{"compound": "dual cation-doped m-ZrO₂ (P21/c) with Al on 6.25% and Gd on 6.25% of cation sites and charge-compensating vacancies on 3.12% of O sites", "system": "stress-free, Zr₂₈Al₂Gd₂O₆₂ SQS supercell, one configuration", "method": "HSE06 on r²SCAN+rVV10 geometries", "remark": "not checked against measurements; a more distorted form of the stress-free polar phase is lower; 4f levels left out", "ΔE_HOMO relative to the polar Pca2_1 phase, aligned at the anions [eV]": -0.01, "conduction-band offset relative to the polar Pca21 phase (anion-aligned) [eV]": 0.09}
{"compound": "oxygen-deficient antipolar Pbca ZrO₂ with cation fractions of 6.25% Y and 6.25% Gd compensated by vacancies at 3.12% of the oxygen positions", "system": "stress-free, Zr₂₈Y₂Gd₂O₆₂ SQS supercell, one configuration", "method": "HSE06 on r²SCAN+rVV10 geometries", "remark": "not checked against measurements; a more distorted form of the stress-free polar phase is lower; 4f levels left out", "ΔE_HOMO relative to the polar Pca2_1 phase, aligned at the anions [eV]": -0.04, "conduction-band offset relative to the polar Pca21 phase (anion-aligned) [eV]": 0.22}
{"compound": "t-ZrO₂:Dy (P42/nmc) with 6.25% Dy on the cation sublattice and 1.56% charge-compensating V_O on the O sublattice", "system": "stress-free, Zr₃₀Dy₂O₆₃ SQS supercell, one configuration", "method": "HSE06 on r²SCAN+rVV10 geometries", "remark": "not checked against measurements; 4f levels left out", "ΔE_HOMO relative to the polar Pca2_1 phase, aligned at the anions [eV]": -0.13, "conduction-band offset relative to the polar Pca21 phase (anion-aligned) [eV]": 0.69}
{"compound": "t-ZrO₂:Mg (P42/nmc) with 3.12% Mg on the cation sublattice and 1.56% charge-compensating V_O on the O sublattice", "system": "stress-free, Zr₃₁MgO₆₃ SQS supercell, one configuration", "method": "HSE06 on r²SCAN+rVV10 geometries", "remark": "not checked against measurements", "ΔE_HOMO relative to the polar Pca2_1 phase, aligned at the anions [eV]": -0.12, "conduction-band offset relative to the polar Pca21 phase (anion-aligned) [eV]": 0.36}
{"compound": "Ba-doped antipolar orthorhombic Pbca ZrO₂ with 9.38% Ba on the cation sites and 4.69% charge-compensating O vacancies on the O sites", "system": "stress-free, Zr₂₉Ba₃O₆₁ SQS supercell, one configuration", "method": "HSE06 on r²SCAN+rVV10 geometries", "remark": "not checked against measurements; the polar phase is strongly distorted", "ΔE_HOMO relative to the polar Pca2_1 phase, aligned at the anions [eV]": 0.10, "conduction-band offset relative to the polar Pca21 phase (anion-aligned) [eV]": -0.08}
{"compound": "tetragonal P42/nmc Hf₀.₅Zr₀.₅O₂ with Ga and Nb substituting 12.5% and 12.5% of the cations, respectively", "system": "stress-free, Hf₁₂Zr₁₂Ga₄Nb₄O₆₄ SQS supercell, one configuration", "method": "HSE06 on r²SCAN+rVV10 geometries", "remark": "not checked against measurements; the tetragonal cell is distorted, and is tetragonal only on average", "ΔE_HOMO relative to the polar Pca2_1 phase, aligned at the anions [eV]": -0.19, "conduction-band offset relative to the polar Pca21 phase (anion-aligned) [eV]": -0.08}
{"compound": "monoclinic (P21/c) ZrO2 with Al on 6.25% of the cation sites and F on 3.12% of the anion sites", "system": "stress-free, one quasi-random Zr30Al2O62F2 cell", "method": "HSE06 on r²SCAN+rVV10 geometries", "remark": "not checked against measurements", "ΔE_HOMO relative to the polar Pca2_1 phase, aligned at the anions [eV]": 0.10, "conduction-band offset relative to the polar Pca21 phase (anion-aligned) [eV]": -0.25}
{"compound": "Zr:HfO₂ (monoclinic P21/c, 50% cation substitution, adjacent cation planes ⊥ polar-phase a axis filled in sequence)", "system": "fully relaxed Hf₁₆Zr₁₆O₆₄ supercell", "method": "HSE06 on r²SCAN+rVV10 geometries", "remark": "not checked against measurements", "ΔE_HOMO relative to the polar Pca2_1 phase, aligned at the anions [eV]": 0.02, "conduction-band offset relative to the polar Pca21 phase (anion-aligned) [eV]": -0.38}
{"compound": "P21/c HfO₂ with 18.8% of the cations replaced by La, charge-balanced by O vacancies at 4.69% site concentration", "system": "stress-free, Hf₂₆La₆O₆₁ SQS supercell, one configuration", "method": "HSE06 on r²SCAN+rVV10 geometries", "remark": "not checked against measurements; the polar phase is strongly distorted", "ΔE_HOMO relative to the polar Pca2_1 phase, aligned at the anions [eV]": -0.08, "conduction-band offset relative to the polar Pca21 phase (anion-aligned) [eV]": 0.19}
{"compound": "Ba-doped antipolar orthorhombic Pbca HfO₂ with 9.38% Ba on the cation sites and 4.69% charge-compensating O vacancies on the O sites", "system": "stress-free, Hf₂₉Ba₃O₆₁ SQS supercell, one configuration", "method": "HSE06 on r²SCAN+rVV10 geometries", "remark": "not checked against measurements; a more distorted form of the stress-free polar phase is lower", "ΔE_HOMO relative to the polar Pca2_1 phase, aligned at the anions [eV]": 0.01, "conduction-band offset relative to the polar Pca21 phase (anion-aligned) [eV]": 0.30}
{"compound": "t-Hf₀.₅Zr₀.₅O₂:La (P42/nmc) with 12.5% La on the cation sublattice and 3.12% charge-compensating V_O on the O sublattice", "system": "stress-free, Hf₁₄Zr₁₄La₄O₆₂ SQS supercell, one configuration", "method": "HSE06 on r²SCAN+rVV10 geometries", "remark": "not checked against measurements; the tetragonal cell is distorted, and is tetragonal only on average", "ΔE_HOMO relative to the polar Pca2_1 phase, aligned at the anions [eV]": -0.03, "conduction-band offset relative to the polar Pca21 phase (anion-aligned) [eV]": 0.13}
{"compound": "monoclinic HfO₂, space group P21/c, with Si substituted on 3.12% of the cation sublattice", "system": "stress-free, Hf₃₁SiO₆₄ SQS supercell, one configuration", "method": "HSE06 on r²SCAN+rVV10 geometries", "remark": "not checked against measurements", "ΔE_HOMO relative to the polar Pca2_1 phase, aligned at the anions [eV]": 0.09, "conduction-band offset relative to the polar Pca21 phase (anion-aligned) [eV]": -0.33}